{"compound": "trigonal Zr3S2Te4", "space_group": "P3m1, no. 156", "method": "DFT-LDA", "electronic density of states near the Fermi level (within about 0.4 eV) [states/eV per atom]": 0.356}
{"compound": "hexagonal IrAl3", "space_group": "P63/mmc, no. 194", "system": "Co atom occupying an Al lattice site (11-fold site), 16.7% Co substitution", "method": "r²SCAN+rVV10", "electronic density of states near the Fermi level (within about 0.4 eV) [states/eV per atom]": 0.494}